DFT results

crystal; method; remark; work of interfacial separation [J/m²]
Hf (10-10) (P63/mmc) on an AlGaN2 (010) (Pmc21) [wurtzite (10-10)] substrate; r2SCAN+rVV10; this method failed a lab check: work of separation; 4.30